Simulation summary

## Co₃FeSc₂ (space group No. 194)
DFT (r2SCAN) results
saturation magnetization: 0.79 T
electron spin polarisation at ε_F: -55 %

## CrNiCuO₄ (space group No. 74)
r2SCAN+U results
saturation magnetization: 0.50 T
electron spin polarisation at ε_F: 100 %

## Co₅ZnBa₆Si₆O₂₄ (space group No. 1)
r2SCAN+U results
saturation magnetization: 0.056 T

## ScCr2Te4 (space group C2/m)
r2SCAN+rVV10 results
saturation magnetization: 0.44 T
electron spin polarisation at ε_F: 100 %

## PdMgY₄ (space group No. 216)
DFT (r2SCAN) results
saturation magnetization: 0.042 T
electron spin polarisation at ε_F: -20 %

## CeLa₂Rb₃S₆ (space group No. 12)
r2SCAN+rVV10 results
saturation magnetization: 0.032 T

## NpSrKO₄ (space group No. 107)
DFT (r2SCAN) results
saturation magnetization: 0.19 T

## WNb₉O₂₅ (space group No. 85)
r2SCAN+U results
saturation magnetization: 0.023 T
electron spin polarisation at ε_F: 75 %

## C7H14CuN4S2 (space group P21)
r2SCAN+rVV10 results
saturation magnetization: 0.043 T

## Pu₂La₂O₇ (space group No. 227)
DFT (r2SCAN) results
saturation magnetization: 0.54 T

## Co₄BaGe₆ (space group No. 121)
DFT (r2SCAN) results
saturation magnetization: 0.036 T
electron spin polarisation at ε_F: 0.0 %

## Pt₂La₅O₁₂ (space group No. 12)
DFT (r2SCAN) results
saturation magnetization: 0.040 T
electron spin polarisation at ε_F: -89 %

## RbK₂GdAs₂O₈ (space group No. 164)
DFT (r2SCAN) results
saturation magnetization: 0.35 T

## CrRa₂F₆ (space group No. 64)
r2SCAN+U results
saturation magnetization: 0.31 T

## Pd₈Fe₂Ta (space group No. 12)
DFT (r2SCAN) results
saturation magnetization: 0.55 T
electron spin polarisation at ε_F: -13 %

## Sr2La2MgRu3O12 (space group P1)
DFT (r2SCAN) results
saturation magnetization: 0.29 T
electron spin polarisation at ε_F: -100 %